1. F-43m InP(110)/Pca2<sub>1</sub> ZrO<sub>2</sub>(110) heterostructure: r²SCAN+rVV10 with HSE06 band edges valence band discontinuity ΔE<sub>v</sub> (positive if higher in the film) 2.54 eV, conduction band discontinuity ΔE<sub>c</sub> (positive if higher in the film) -1.58 eV
2. Pnma TcP3(100) on P63mc ZnO(10-10): r²SCAN+rVV10 with HSE06 band edges valence band discontinuity ΔE<sub>v</sub> (positive if higher in the film) 2.02 eV, conduction band discontinuity ΔE<sub>c</sub> (positive if higher in the film) 0.45 eV